{"compound": "RuSi", "space_group": "Pm-3m, #221", "system": "sheared along [-1-11] on (123), cell otherwise free to relax", "method": "DFT (r2SCAN)", "remark": "not checked against measurements; approximate; only a few wavevectors were tested", "true stress at the first instability (by a soft phonon) [GPa]": 17.9, "engineering shear strain at the first instability [%]": 14.9}
{"compound": "corundum (Al2O3)", "system": "interstitial Ag, most favourable atomic arrangement for each defect charge", "method": "hybrid DFT (HSE06)", "remark": "the supercell may bias an open shell's anisotropy; not checked against measurements", "lowest principal value of the elastic dipole (positive if it expands the crystal) (charge +2, Fermi level at the valence band top) [eV]": 18.4, "middle principal value of the elastic dipole (positive if it expands the crystal) (charge +2, Fermi level at the valence band top) [eV]": 21.8, "highest principal value of the elastic dipole (positive if it expands the crystal) (charge +2, Fermi level at the valence band top) [eV]": 49.9}
{"compound": "short-circuited TaN(111)/Hf0.5Zr0.5O2(001)/TaN(111) capacitor with a polar Pca2_1 film and Ta-terminated electrodes", "system": "8 cation planes thick, ordered alloy, rock-salt TaN strained to fit the film, abrupt single-domain model, polarization counted from cubic fluorite, with 1/2 F added for each outermost cation at its top interface, polarized toward the top interface, planes counted from the interface that the polarization points away from", "method": "r²SCAN+rVV10", "remark": "not checked against measurements; an electrode reconstructed", "density of states at the Fermi level in cation plane 1 [per eV per cation]": 0.31, "density of states at the Fermi level in cation plane 2 [per eV per cation]": 0.015, "density of states at the Fermi level in cation plane 3 [per eV per cation]": 0.0016, "density of states at the Fermi level in cation plane 4 [per eV per cation]": 0.00020, "density of states at the Fermi level in cation plane 5 [per eV per cation]": 0.00022, "density of states at the Fermi level in cation plane 6 [per eV per cation]": 0.0028}
{"compound": "the aqueous cleavage of the Si-Ge bond of SiH2(OH)-GeH3 (a cluster model of SiGe) by acid hydrolysis with H3O⁺", "system": "3 further explicit waters, etchant at 1 mol/L, direct path with no adduct", "method": "ωB97M-V/C-PCM//B3LYP-D4", "remark": "this method missed its lab check; in ωB97M-V/SMD it lies below a neighboring minimum, so is no barrier from that side; probably too high, as the hydronium must stay beside the bond", "Gibbs energy of the second transition state relative to the separated reactants (2 H transfers, 25 °C) [kJ/mol]": 121.9}
{"compound": "wet-chemical oxidation of the Si-H bond in a SiH(SiH3)2-H cluster representing silicon by aqueous HO2⁻", "system": "stepwise oxidative pathway, 1 M etchant, 2 added explicit waters", "method": "ωB97M-V/SMD//B3LYP-D4", "remark": "this method missed its lab check; probably too high, as this functional overestimates saddles with a long O-O bond", "gas-phase electronic part of the Gibbs energy barrier at 25 °C [kJ/mol]": -63.5, "continuum solvation part of the Gibbs energy barrier at 25 °C [kJ/mol]": 94.4, "zero-point part of the Gibbs energy barrier at 25 °C [kJ/mol]": 4.4, "thermal enthalpy part of the Gibbs energy barrier at 25 °C [kJ/mol]": -1.3, "entropic (-TΔS) part of the Gibbs energy barrier at 25 °C [kJ/mol]": 53.5}
{"compound": "NiSi2", "space_group": "Fm-3m, #225", "system": "K dopant on a Si site, rich limits from the elemental reference phases or the onset of spontaneous vacancy formation, neglecting secondary compound phases", "method": "RPBE on r²SCAN geometries", "remark": "not checked against measurements", "solution energy (Ni-rich, K from bulk K) [eV]": 3.93, "solution energy (Si-rich, K from bulk K) [eV]": 4.40}
{"compound": "silver interstitial in amorphous La2Si2O7", "system": "q = 0, ensemble mean over amorphous models, lowest-energy site in each", "method": "PBEsol on r²SCAN geometries", "remark": "not checked against measurements; a learned potential made the glass; the glass settled further in some cells", "solution energy (against bulk Ag) [eV]": 2.60, "solution energy (against a free Ag atom) [eV]": -0.49}
{"compound": "TiB2", "space_group": "P6/mmm, #191", "system": "vacancy-mediated migration of Mn, at a Ti lattice site with a paired Ti vacancy, rich limits bounded by the pure elements or by spontaneously forming vacancies, no competing compounds included", "method": "DFT (r2SCAN)", "remark": "this method missed its lab check; may not be converged with the cell's size; diffusion in real samples may be far faster", "activation energy of diffusion with equilibrium vacancies (Ti-rich) [eV]": 10.67, "activation energy of diffusion with equilibrium vacancies (B-rich) [eV]": 7.31}
{"compound": "cluster of 6 Sn atoms on a MoSe2 monolayer", "system": "lowest-energy structure found, unreacted with the surface", "method": "r²SCAN+rVV10", "remark": "this method missed its lab check", "binding energy per atom against isolated adatoms (positive if bound) [eV]": 1.68, "energy to detach one atom as an isolated adatom [eV]": 2.39, "binding energy per atom against free atoms (positive if bound) [eV]": 2.79, "energy to split into adsorbed clusters of 4 and 2 atoms [eV]": 2.88, "energy to split into adsorbed clusters of 3 and 3 atoms [eV]": 3.18}
{"compound": "an As vacancy near the interface of Al2O3 on As-terminated GaAs(001)", "system": "6.5 Å into the GaAs from interface 1, the upper As-terminated (001) face of GaAs against Al2O3, at a site bonded to 4 Ga", "method": "HISS", "remark": "one site in one model; a metastable level in HSE06; the defect moves or rebonds away from this site; not converged with the cell's size; the same calculation in HSE06 missed its lab check", "transition level above valence band of GaAs (-1/-2) [eV]": 1.22, "transition level above valence band of GaAs (-2/-3) [eV]": 0.70}
{"compound": "clean Si(001)-2×1", "system": "band of the antisymmetric Si-C stretch of C bonded to four Si (mixed with the rock of SiH3 bonded to C; one mode per cell) at the reacting site after the step SiH4(g) → SiH3* + H* (at the two atoms of one dimer (bare Si and bare C)), 2.4 nm² cell", "method": "DFT (PBEsol)", "remark": "not checked against measurements; another conformer than in r2SCAN+rVV10; the product may have lower forms; rough, from few k-points", "infrared intensity (per cell, summed over both in-plane directions) [km/mol]": 650}
{"compound": "H2O2* → 2 OH* step on the Mo(110) surface at an EtCp precoverage of 2.3 per nm²", "system": "slab area 1.75 × 10⁻¹⁴ cm² per cell", "method": "rev-vdW-DF2", "remark": "not checked against measurements; an adsorbed state may be short-lived", "reaction energy (each species adsorbed separately) [eV]": -5.28}
{"compound": "monoclinic HfO2", "space_group": "P2_1/c, #14", "system": "Si dopant on a Hf site neighboring a S dopant on an O site, charge +1, spin 1/2, on the O site with 4 Hf at a mean 2.20 Å, about C1 symmetry, nucleus: O with 3 Hf at 2.04 to 2.18 Å, 2.74 Å from the atom with the most spin", "method": "hybrid DFT (HSE06)", "remark": "this charge is never the stable one", "isotropic ¹⁷O hyperfine coupling a [MHz]": -5.03, "axial ¹⁷O hyperfine coupling b (A∥ = a + 2b) [MHz]": -1.83, "quadrupole coupling eQVzz/h of ¹⁷O [MHz]": 1.03, "field-gradient asymmetry η": 0.84, "net spin on the atom (in its Voronoi cell) [electrons]": 0.011, "net s spin on the atom (in its PAW sphere) [electrons]": 0.001}
{"compound": "hexagonal wurtzite ZnO(0001) surface hydroxylated with 5.6 bridge-bonded OH per nm²", "system": "reaction O-H* + SnBr4 → O-SnBr3* + HBr (first ligand exchange), slab model with a 1.08 nm² lateral cell", "method": "RPBE//r²SCAN+rVV10", "remark": "r2SCAN+rVV10 missed its lab check on barriers; a higher saddle may lie on the way; the polar slab has an unscreened field; the saddle covers only a later part of the step; the saddle covers only part of the step; the saddle may be that of another motion", "reverse barrier (from the adsorbed products) [eV]": 0.09}
{"compound": "ordered Ga0.5Al0.5Sb", "space_group": "P-4m2, #115", "system": "Hf dopant on a Ga site, atomically ordered alloy", "method": "G0W0 from r²SCAN + r²SCAN+rVV10 relaxation energies", "remark": "spin-orbit coupling matters here, and is left out; less sure for a partly filled d or f shell; not converged with the cell's size; not checked against measurements", "transition level above valence band (+1/0) [eV]": 0.97}
{"compound": "neutral Si–Ge bond hydrolysis in Si(GeH3)(OH)2–GeH3 (SiGe cluster model) in water", "system": "extra explicit H2O: 4, medium: pure water, mechanism: associative", "method": "PBE0-D3(BJ)/SMD//B3LYP-D4", "remark": "this method missed its lab check; the change with temperature is unreliable; ωB97M-V's barriers for Ge and SiGe are far above those from measured etch rates", "log10 of the Eyring rate per bond in s⁻¹ (80 °C, in pure water)": 1.4, "log10 of the Eyring rate per bond in s⁻¹ (160 °C, in pure water)": 1.7}